Calculated properties

compound & space group & system & functional & filled surface-state level above E$_{v}$ [eV] & isotropic surface stress f (tensile positive) [N/m] \\
\hline
Ge$_{3}$F$_{8}$(011) surface & P2$_{1}$/c & top layer Ge, then F & r²SCAN+rVV10 & 0.30 & 0.3 \\
ordered Mg$_{0.25}$Hg$_{0.25}$Cd$_{0.5}$S(101) surface & I$\bar{4}$2m & top layer half a layer of Hg, then S & r²SCAN+rVV10 & 0.95 & 0.1 \\